## monoclinic Mn$_{6}$GeSi (C2/m, monoclinic)
r²SCAN results
mean surface energy of the equilibrium shape: 1.468 J/m²
flatness of the equilibrium shape: 1.05
elongation of the equilibrium shape: 1.01
sphericity of the equilibrium shape: 0.92
formation energy of a 5 nm particle: -0.019 eV per atom

## orthorhombic scandium gallium telluride (Sc$_{5}$GaTe$_{4}$) (Cmcm, orthorhombic)
r2SCAN+rVV10 results
remark: with most of the surface rearranged
mean surface energy of the equilibrium shape: 0.87 J/m²
share of the equilibrium shape on its main form of face: 33 %
flatness of the equilibrium shape: 1.013
elongation of the equilibrium shape: 1.22
sphericity of the equilibrium shape: 0.93
formation energy of a 5 nm particle: -0.979 eV per atom

## RhCu2Zn5 (P4/mmm)
r2SCAN+rVV10 results
mean surface energy of the equilibrium shape: 1.54 J/m²
flatness of the equilibrium shape: 1
elongation of the equilibrium shape: 1
sphericity of the equilibrium shape: 0.93
formation energy of a 5 nm particle: -0.064 eV per atom

## monoclinic yttrium telluride (Y$_{5}$Te$_{7}$) (C2/m, monoclinic)
r2SCAN+rVV10 results
mean surface energy of the equilibrium shape: 0.519 J/m²
share of the equilibrium shape on its main form of face: 54 %
flatness of the equilibrium shape: 1.09
elongation of the equilibrium shape: 1.15
sphericity of the equilibrium shape: 0.85
formation energy of a 5 nm particle: -1.519 eV per atom